Simulation summary

[rigid-ion Morse (force field)] ZnMgGe2O6 (R3): bulk modulus K = 189 GPa
[revPBE] PbGeCSi (R3m): bulk modulus K = 74 GPa